Calculated properties

r²SCAN+rVV10 gives the reaction Hf(MeCp)2Me(OMe) → C14H19HfO* + H* (by C-H scission; Hf(MeCp)2Me(OMe) = methoxo(methyl)bis(methylcyclopentadienyl)hafnium) at a full inhibitor layer of ethanol (bound by EtOH → C2H5O* + ½ H2; 5.7 per nm²) on pristine Ru(0001) (1.57 nm² cell) (remark: an unconfirmed saddle) a q$_{B}$(reacting Ru, TS) from Bader charge analysis of 0.09 e, a q$_{B}$(reacting C, TS) from Bader charge analysis of -0.14 e and a q$_{B}$(reacting H, TS) from Bader charge analysis of -0.06 e.